Computed values

Pt2Si3 (space group P63/mmc), (0001) surface, 6.0 Å film | PBEsol | vacuum work function: 4.3 eV